DFT results

| Crystal | Space group | Theory | Mass density [g/cc] | Cohesive energy [eV per atom] | D(EF) [per eV per atom] |
|---|---|---|---|---|---|
| Mo2Zn3B2 | Cmmm | r2SCAN+rVV10 | 8.29 | 4.44 | 0.611 |